DFT results

Crystal; Symmetry; Theory; Remark; Energy cost of H2 loss [eV per molecule]
La4H7; P-43m; DFT (r2SCAN); the crystal is unstable; 2.14